Formula, Case, Theory, Remark, Result
"wz-GaN:Sr,Si with 25% Sr and 25% Si as percentages of all cation sites", "stress-free, one quasi-random Ga24Sr12Si12N48 cell, single domain", PBEsol, not checked against measurements, "e31 -0.31 C/m²; e15 -0.23 C/m²; e31,f -0.50 C/m²"
"Mg-doped polar orthorhombic (Pca2_1) ZrO2 with Mg on 3.12% of cation sites, compensating vacancies on 1.56% and uncompensated vacancies on 3.12% of the O sites", "stress-free, one quasi-random Zr31MgO61 cell, single domain, axis 1 the long one and 3 along the polarization as counted from fluorite", LDA, not checked against measurements, e31 -0.33 C/m²; e32 -1.29 C/m²; e15 0.07 C/m²; e24 0.99 C/m²
wurtzite Al0.67Sc0.33N with Ca on 8.33% of the cation sites and Ti on 8.33% of the cation sites, "stress-free, one quasi-random Al24Sc16Ti4Ca4N48 cell, single domain", r2SCAN+rVV10, not checked against measurements, "e31 -0.67 C/m²; e15 -0.20 C/m²; e31,f -3.05 C/m²"